Simulation summary

With HSE06, we obtain for the (010) surface of Rb3LaCl6 [C2/m] (8.0 Å film) a surface energy σ of 0.1 J m-2. Calculations on corundum-type O3Ti2(11-20) (film 5.0 angstroms in thickness) with PET-MAD-S 1.6 (machine-learned potential) yield a surface energy σ of 1.5 J m-2. Calculations on Ge at the Nb position in orthorhombic KNbO3 [No. 38] (substitution level 1/8) with r2SCAN+D3(BJ) yield a substitution energy E_sub of 6.9 eV. With TASK, we obtain for a neutral As-on-Ga antisite (site 2 of 3) in monoclinic ordered In0.125Ga0.375Al0.5As [No. 6] (cell size N_atoms = 32) a calculated widest band gap in the vicinity of the Fermi level of 0.273 eV and a calculated energy of the lowest unoccupied state relative to the highest occupied state of 0.273 eV. With r²SCAN, we obtain for monoclinic BePSbSn [No. 9] a calculated energy gap of 0.3 eV. Calculations on hexagonal ordered Cs0.5Rb0.5YSe2 [No. 187] with SevenNet-0 (machine-learned potential) yield a volume of 32 A^3/atom. Calculations on Pt at the vanadium position in cubic Co3V [No. 221] (substitution level 1/8) with LDA yield a density of states within about 0.4 eV of the Fermi energy of 1.242 states/eV per atom. Calculations on monoclinic Ag5IrNi [No. 8] with HISS yield a calculated energy gap of 0.0 eV. With HSE06, we obtain for rhombohedral AsO3Sc [No. 160] an elastic stiffness coefficient c44 of 23.95 GPa, a Poisson's ratio (Hill) of 0.340, a polycrystalline P-wave velocity of 5.994 km s⁻¹, a transverse acoustic velocity vT in polycrystalline form of 2.949 km s⁻¹ and a Debye temperature from elastic wave velocities of 403.2 K. Calculations on Lu at the Pt position in sudovikovite (PtSe2) (substitution level 1/9) with rVV10 yield a density of states within about 0.4 eV of the Fermi energy of 0.290 states/eV per atom. Calculations on WAs [Cmcm] with PET-OMAD-S (machine-learned potential) yield a ΔHf of 0.1 eV/atom. With r2SCAN+rVV10, we obtain for monoclinic O6Ta2V(010) [No. 12] (film 3.7 angstroms in thickness) a calculated energy gap of 0.2 eV. With r²SCAN, we obtain for orthorhombic CHf6N5 [No. 65] a volume of 12 A^3/atom. Calculations on vanadium at the Ta position (next to 4 Mo and 4 Ta) in triclinic MoTa7 [No. 2] (substitution level 1/28) with HSE06 yield a substitution energy E_sub of 0.5 eV. With optB88-vdW, we obtain for Au at the Ag position (next to 2 Ag, 4 Cu, 2 In and 3 Sn) in monoclinic Ag3Cu2InSn2 [No. 6] (substitution level 1/12) a density of states within about 0.4 eV of the Fermi energy of 0.327 states/eV per atom. Calculations on the (100) surface of Cs2IrCl4Br2 [I4/mmm] (14.8 Å film) with r²SCAN yield a largest single-site spin moment (m_max) of 0.640 Bohr magnetons. With r²SCAN, we obtain for Ru at the Nb position in D022 Al3Nb [No. 139] (substitution level 1/9) a lattice parameter a of 3.829 angstrom, a lattice parameter c of 8.490 angstrom, an average distance from the impurity site to the 12 nearest atoms of 2.784 angstrom and a volumetric strain based on volume per atom of -0.962 %. With PBEsol, we obtain for rhombohedral Pt6SiY2 [No. 166] a minimum optical phonon frequency ω_min at the Γ point (imaginary modes negative) of 55.78 cm^-1. With r²SCAN, we obtain for CaMgPd2Ga2 [P-3m1] (remark: doubtful) a density of states within about 0.4 eV of the Fermi energy of 0.416 states/eV per atom. With HSEsol, we obtain for hexagonal FeMnSi(10-10) [No. 189] (film 16.4 angstroms in thickness) a total magnetic moment per atom of 1.8 μB per atom. With LDA, we obtain for Se substituting for I (2-fold site) in PtPbBi6I12 [R-3] (1 in 24) (remark: doubtful: it includes the strain energy of another functional's geometry) a substitution energy E_sub of 1.0 eV. Calculations on orthorhombic ordered BaIn3.5Al0.5 [No. 21] with OFR2 yield a density of states within about 0.4 eV of the Fermi energy of 0.299 states/eV per atom. Calculations on SrCu2O2 [I41/amd] with rigid-ion Morse (force field) (remark: doubtful: it relaxed to a cell whose proportions differ from the given one's by over 8%) yield a volume of 14 A^3/atom. With PBEsol, we obtain for Y6AuSe5 [C2/m] a volume of 23 A^3/atom.